First-principles data

When CdBiS2Br (010) (space group #12) (4.0 Å thick layer) is calculated with HSE06@PBE, the calculated energy gap is 3.3 eV.